Simulation summary

Task: estimate the r²SCAN+rVV10 result for Ti at the coincidence interface of Cu(111) with two sheets of 2H-MoS2 (solute coverage 1 atom per 1.04 nm², 19:12 coincidence cell, 6.6° rotation, MoS2 strained -0.2% and -0.2%) (remark: the same calculation in r2SCAN missed its lab check; an idealized interface, with no sites tried inside the MoS2; includes a transfer of charge that parted faces wouldn't have).
Answer: free-surface minus interface segregation energy per solute atom (Rice-Wang, negative = embrittling), with the solute on the MoS2 fracture surface 3.01 eV and change in ideal work of separation per unit area on solute segregation, solute remaining on the MoS2 surface 0.46 J/m²

Task: estimate the r²SCAN result for V at the coincidence interface of Cu(111) with bcc Ta(110) (one solute atom per 0.78 nm², matched at 14:10 surface cells, rotated by 10.2°, Ta strained by 3.1% and -2.7%) (remark: this method missed its lab check; an idealized interface, with no sites tried inside the Ta; the conductor would break within itself first).
Answer: solute-induced change in the work of separation per solute atom in the Rice-Wang model, solute on the Cu side after fracture (negative = embrittling) 0.47 eV and change in work of separation per unit area (solute on the Cu fracture surface) 0.10 J/m²

Q: What does PBEsol give for Nb segregant at the Ta-terminated Cu(111)/WC-type TaN(0001) coincidence interface (solute coverage 1 atom per 0.66 nm², 4:3 coincidence cell, 30° rotation, TaN strained -0.6% and -0.6%) (remark: the same calculation in r2SCAN missed its lab check; an idealized interface, with no sites tried inside the TaN; the conductor would break within itself first)?
A: The solute-induced change in the work of separation per solute atom in the Rice-Wang model, solute on the Cu side after fracture (negative = embrittling) is 0.61 eV.

Task: estimate the PBEsol result for molybdenum atom replacing ruthenium at the Σ3 [1-10](111) symmetric tilt grain boundary in RuAl of CsCl type (one segregated atom for every 0.62 nm² of boundary) (remark: not checked against measurements; may depend strongly on the coverage; the fracture surfaces are metastable).
Answer: ΔW_sep per solute atom (Rice-Wang), solute at the most stable site of either fracture surface, negative for embrittlement -1.73 eV

Task: estimate the PBEsol result for S on the Ir site at the coincidence interface between IrAl(110) and O-terminated α-quartz SiO2(0001) (solute coverage 1 atom per 1.27 nm², 10:6 coincidence cell, 0° rotation, SiO2 strained 1.4% and -0.6%) (remark: the same calculation in r2SCAN missed its lab check; an idealized interface, with no sites tried inside the SiO2; the partner has distorted; the fracture surfaces are metastable; the conductor would break within itself first; the bare oxygen-rich face may have a lower form).
Answer: free-surface minus interface segregation energy per solute atom (Rice-Wang, negative = embrittling), with the solute on the IrAl fracture surface -2.14 eV

Task: estimate the r²SCAN result for zinc atom replacing aluminum at the Σ3 [1-10](112) symmetric tilt grain boundary in IrAl of CsCl type (one segregated atom for every 0.88 nm² of boundary) (remark: not checked against measurements).
Answer: ΔW_sep per solute atom (Rice-Wang), solute at the most stable site of either fracture surface, negative for embrittlement 0.25 eV, Δ(2γ_int), solute at its most stable site on either fracture surface 0.05 J/m² and E_seg^FS (substitutional in bulk IrAl → lowest-energy site on either fracture surface, negative = bound) 0.21 eV

Task: estimate the PBEsol result for Bi at the coincidence interface of Cu(111) with Si-terminated 3C-SiC(111) (one solute atom per 0.72 nm², matched at 13:9 surface cells, rotated by 13.9°, SiC strained by -1.4% and -1.4%) (remark: the same calculation in r2SCAN missed its lab check; an idealized interface, with no sites tried inside the SiC; the conductor would break within itself first).
Answer: solute-induced change in the work of separation per solute atom in the Rice-Wang model, solute on the Cu side after fracture (negative = embrittling) -2.08 eV

Task: estimate the PBEsol result for Mo replacing Cu at the (211) twin in θ CuAl2 (one segregated atom for every 0.74 nm² of boundary) (remark: not checked against measurements; may depend strongly on the coverage).
Answer: ΔW_sep per solute atom (Rice-Wang), solute at the most stable site of either fracture surface, negative for embrittlement 0.12 eV

Q: What does RPBE give for Ti on the Si site at the tetragonal MoSi2(110)/Si-terminated 3C-SiC(111) coincidence interface (solute coverage 1 atom per 0.71 nm², 4:9 coincidence cell, 0.1° rotation, SiC strained -2% and -2.3%) (remark: the same calculation in r2SCAN missed its lab check; an idealized interface, with no sites tried inside the SiC)?
A: The free-surface minus interface segregation energy per solute atom (Rice-Wang, negative = embrittling), with the solute on the MoSi2 fracture surface is 0.54 eV.

Task: estimate the RPBE result for fluorine solute at the Σ11[1-10](113) symmetrical tilt grain boundary in face-centered cubic gold (one segregated atom for every 0.71 nm² of boundary) (remark: only its sign in r2SCAN was checked against measurements).
Answer: ΔW_sep per solute atom (Rice-Wang), solute at the most stable site of either fracture surface, negative for embrittlement -1.07 eV

Q: What does r²SCAN give for Ru_Cu at the θ-CuAl2(001)/TiN(001) CSL interface with Al termination of the θ-CuAl2 (solute coverage 1 atom per 0.72 nm², 1:4 coincidence cell, 0° rotation, TiN strained 0.3% and 0.3%) (remark: this method missed its lab check; an idealized interface, with no sites tried inside the TiN)?
A: The free-surface minus interface segregation energy per solute atom (Rice-Wang, negative = embrittling), with the solute on the CuAl2 fracture surface is 0.62 eV and the change in ideal work of separation per unit area on solute segregation, solute remaining on the CuAl2 surface is 0.14 J/m².

Task: estimate the PBEsol result for substitutional Mo on the Al sublattice at the NiAl(110)/bcc Ta(110) coincidence interface (one solute per 0.70 nm² of interface, lattice-matched at 2:3 surface cells with a 0° twist, mismatch strain of 0.1% and 0.1% taken up by Ta) (remark: the same calculation in r2SCAN missed its lab check; an idealized interface, with no sites tried inside the Ta; the conductor would break within itself first).
Answer: solute-induced change in the work of separation per solute atom in the Rice-Wang model, solute on the Ta side after fracture (negative = embrittling) 2.40 eV

Q: What does r²SCAN give for Cu substituting for Si at the coincidence interface of tetragonal MoSi2(110) with N-terminated TiN(111) (one solute atom per 0.71 nm², matched at 4:9 surface cells, rotated by 0.1°, TiN strained by 0.9% and 0.6%) (remark: this method missed its lab check; an idealized interface, with no sites tried inside the TiN; the fracture surfaces are metastable)?
A: The free-surface minus interface segregation energy per solute atom (Rice-Wang, negative = embrittling), with the solute on the TiN fracture surface is -0.29 eV and the change in ideal work of separation per unit area on solute segregation, solute remaining on the TiN surface is -0.07 J/m².

Q: What does RPBE give for Cu (fcc) sigma-3 (111)[1-10] symmetric tilt grain boundary containing Re (one segregated atom for every 0.66 nm² of boundary) (remark: only its sign in r2SCAN was checked against measurements)?
A: The ΔW_sep per solute atom (Rice-Wang), solute at the most stable site of either fracture surface, negative for embrittlement is 0.10 eV.

Task: estimate the RPBE result for W at the Σ7 (321)[-111] symmetric tilt grain boundary in fcc Rh (one solute atom per 0.81 nm²) (remark: only its sign in r2SCAN was checked against measurements).
Answer: ΔW_sep per solute atom (Rice-Wang), solute at the most stable site of either fracture surface, negative for embrittlement -0.26 eV

Task: estimate the r²SCAN result for tetragonal MoSi2(110) ∥ Ru(0001) coincidence interface with Cl on an Si site (one solute per 1.24 nm² of interface, lattice-matched at 7:19 surface cells with a 4.2° twist, mismatch strain of 1.6% and 1.3% taken up by Ru) (remark: this method missed its lab check; an idealized interface, with no sites tried inside the Ru; the conductor would break within itself first).
Answer: free-surface minus interface segregation energy per solute atom (Rice-Wang, negative = embrittling), with the solute on the MoSi2 fracture surface -3.31 eV and change in ideal work of separation per unit area on solute segregation, solute remaining on the MoSi2 surface -0.43 J/m²

Q: What does PBEsol give for Pd at the hcp Ru Σ7 (21-30)[0001] symmetric tilt GB (one segregated atom for every 0.61 nm² of boundary) (remark: only its sign in r2SCAN was checked against measurements; the host has moments that may be an artifact)?
A: The ΔW_sep per solute atom (Rice-Wang), solute at the most stable site of either fracture surface, negative for embrittlement is -0.63 eV.

Q: What does PBEsol give for Zn segregant at the Ta-terminated Ir(111)/WC-type TaN(0001) coincidence interface (solute coverage 1 atom per 1.02 nm², 16:13 coincidence cell, 13.9° rotation, TaN strained 2.7% and 2.7%) (remark: the same calculation in r2SCAN missed its lab check; an idealized interface, with no sites tried inside the TaN; the conductor would break within itself first)?
A: The solute-induced change in the work of separation per solute atom in the Rice-Wang model, solute on the Ir side after fracture (negative = embrittling) is -0.62 eV.

Task: estimate the r²SCAN result for Zn at the Rh/TiN coincidence phase boundary with (111) planes facing each other and N-terminated TiN (solute coverage 1 atom per 1.00 nm², 16:13 coincidence cell, 13.9° rotation, TiN strained -0.4% and -0.4%) (remark: this method missed its lab check; an idealized interface, with no sites tried inside the TiN; the host has moments that may be an artifact).
Answer: free-surface minus interface segregation energy per solute atom (Rice-Wang, negative = embrittling), with the solute on the TiN fracture surface 0.40 eV and change in ideal work of separation per unit area on solute segregation, solute remaining on the TiN surface 0.06 J/m²

Task: estimate the PBEsol result for nitrogen at the coincidence-lattice interface between the (001) faces of Mo and TiN (solute coverage 1 atom per 0.79 nm², 8:9 coincidence cell, 45° rotation, TiN strained -0.7% and -0.7%) (remark: the same calculation in r2SCAN missed its lab check; an idealized interface, with no sites tried inside the TiN).
Answer: solute-induced change in the work of separation per solute atom in the Rice-Wang model, solute on the Mo side after fracture (negative = embrittling) -1.57 eV

Task: estimate the r²SCAN result for Bi-doped Σ3 (112)[1-10] symmetric tilt grain boundary in bcc Mo (one segregated atom for every 0.73 nm² of boundary) (remark: only its sign was checked against measurements).
Answer: ΔW_sep per solute atom (Rice-Wang), as-cleaved solute site, negative for embrittlement -3.99 eV and W_sep(segregated) − W_sep(clean), as-cleaved solute position -0.88 J/m²

Task: estimate the RPBE result for interstitial B at the coincidence interface of Al3Sc(111) with Si-terminated 3C-SiC(111) (one solute atom per 1.16 nm², matched at 4:13 surface cells, rotated by 13.9°, SiC strained by 4.1% and 4.1%) (remark: the same calculation in r2SCAN missed its lab check; an idealized interface, with no sites tried inside the SiC; the conductor would break within itself first; includes a transfer of charge that parted faces wouldn't have).
Answer: free-surface minus interface segregation energy per solute atom (Rice-Wang, negative = embrittling), with the solute on the SiC fracture surface -1.11 eV

Q: What does RPBE give for Zn-doped Ir Σ5 (310)[001] symmetric tilt grain boundary (fcc) (one segregated atom for every 0.94 nm² of boundary) (remark: only its sign in r2SCAN was checked against measurements)?
A: The ΔW_sep per solute atom (Rice-Wang), solute at the most stable site of either fracture surface, negative for embrittlement is -1.04 eV.

Q: What does r²SCAN+rVV10 give for Mn at the coincidence interface of Ru(0001) with two sheets of graphene (one solute atom per 0.82 nm², matched at 13:16 surface cells, rotated by 13.9°, graphene strained by -1% and -1%) (remark: the same calculation in r2SCAN missed its lab check; an idealized interface, with no sites tried inside the graphene)?
A: The solute-induced change in the work of separation per solute atom in the Rice-Wang model, solute on the Ru side after fracture (negative = embrittling) is 0.00 eV and the change in work of separation per unit area (solute on the Ru fracture surface) is 0.00 J/m².

Q: What does r²SCAN give for Sb_Si at the coincidence-site-lattice interface between Si-terminated NiSi2(111) and N-terminated TiN(111) (solute coverage 1 atom per 0.88 nm², 7:12 coincidence cell, 10.9° rotation, TiN strained -2.8% and -2.8%) (remark: this method missed its lab check; an idealized interface, with no sites tried inside the TiN; the fracture surfaces are metastable; the conductor would break within itself first)?
A: The free-surface minus interface segregation energy per solute atom (Rice-Wang, negative = embrittling), with the solute on the TiN fracture surface is -1.96 eV and the change in ideal work of separation per unit area on solute segregation, solute remaining on the TiN surface is -0.36 J/m².

Q: What does PBEsol give for W substituting for Cu at the coincidence interface of Al-terminated θ-CuAl2(001) with O-terminated α-quartz SiO2(0001) (one solute atom per 1.08 nm², matched at 3:5 surface cells, rotated by 15°, SiO2 strained by 3.5% and -0.4%) (remark: the same calculation in r2SCAN missed its lab check; an idealized interface, with no sites tried inside the SiO2; the partner has distorted; the conductor would break within itself first; the fracture surfaces are metastable; the bare oxygen-rich face may have a lower form)?
A: The free-surface minus interface segregation energy per solute atom (Rice-Wang, negative = embrittling), with the solute on the CuAl2 fracture surface is 0.74 eV.

Q: What does PBEsol give for H in an interstitial site at the (110) twin boundary of MnP-structured NiSi (one segregated atom for every 0.68 nm² of boundary) (remark: not checked against measurements; the fracture surfaces are metastable)?
A: The ΔW_sep per solute atom (Rice-Wang), solute at the most stable site of either fracture surface, negative for embrittlement is -1.40 eV.

Task: estimate the r²SCAN result for Sb in place of Si at the WSi2(110) (tetragonal) / TiN(111) (N-terminated) coincidence interface (solute coverage 1 atom per 0.71 nm², 4:9 coincidence cell, 0.2° rotation, TiN strained 1.2% and 0.4%) (remark: this method missed its lab check; an idealized interface, with no sites tried inside the TiN; the fracture surfaces are metastable).
Answer: free-surface minus interface segregation energy per solute atom (Rice-Wang, negative = embrittling), with the solute on the WSi2 fracture surface -2.04 eV and change in ideal work of separation per unit area on solute segregation, solute remaining on the WSi2 surface -0.46 J/m²

Task: estimate the r²SCAN result for copper on Al sites in the NiAl(110) / Ta-terminated WC-type TaN(0001) coincidence interface (solute coverage 1 atom per 1.51 nm², 13:20 coincidence cell, 16.1° rotation, TaN strained 1.5% and -0.6%) (remark: this method missed its lab check; an idealized interface, with no sites tried inside the TaN; the host has moments that may be an artifact; the conductor would break within itself first).
Answer: free-surface minus interface segregation energy per solute atom (Rice-Wang, negative = embrittling), with the solute on the NiAl fracture surface 0.66 eV and change in ideal work of separation per unit area on solute segregation, solute remaining on the NiAl surface 0.07 J/m²

Task: estimate the PBEsol result for Pt at the coincidence interface of Ru(0001) with bcc Ta(110) (one solute per 0.76 nm² of interface, lattice-matched at 6:5 surface cells with a 19.5° twist, mismatch strain of 0.2% and -1.8% taken up by Ta) (remark: the same calculation in r2SCAN missed its lab check; an idealized interface, with no sites tried inside the Ta; the conductor would break within itself first).
Answer: solute-induced change in the work of separation per solute atom in the Rice-Wang model, solute on the Ta side after fracture (negative = embrittling) -0.70 eV

Task: estimate the r²SCAN result for Ta at the coincidence interface of Rh(111) with Ta-terminated WC-type TaN(0001) (solute coverage 1 atom per 1.00 nm², 16:13 coincidence cell, 13.9° rotation, TaN strained 1.5% and 1.5%) (remark: this method missed its lab check; an idealized interface, with no sites tried inside the TaN; the host has moments that may be an artifact; the conductor would break within itself first).
Answer: free-surface minus interface segregation energy per solute atom (Rice-Wang, negative = embrittling), with the solute on the TaN fracture surface 3.10 eV and change in ideal work of separation per unit area on solute segregation, solute remaining on the TaN surface 0.50 J/m²

Q: What does RPBE+D4 give for copper at the coincidence interface joining Rh(111) to a graphene bilayer (interfacial area of 0.81 nm² per solute, 13:16 surface-cell matching, rotated 13.9°, strains of -1.6% and -1.6% applied to the graphene) (remark: the same calculation in r2SCAN missed its lab check; an idealized interface, with no sites tried inside the graphene; its dispersion energy is unsure; its electronic state is unsure)?
A: The solute-induced change in the work of separation per solute atom in the Rice-Wang model, solute on the Rh side after fracture (negative = embrittling) is -0.03 eV.